Within r2SCAN, Heusler InPd₂Lu is found to have a ΔHf of -0.89 eV atom⁻¹.
Within r²SCAN+U, V₇P₆O₂₄ (P1̄) is found to have a ΔHf of -2.52 eV atom⁻¹.